Calculated properties

Calculations on cubic Gd2TiAlO6 (space group Fm-3m) with SevenNet-l3i5 (machine-learned potential) yield a lowest optical phonon frequency at Γ (imaginary shown as negative) of -236.7 cm-1.

With PBE, we obtain for In3P2As (space group I-4m2) a lowest optical phonon frequency at Γ (imaginary shown as negative) of 54.08 cm-1.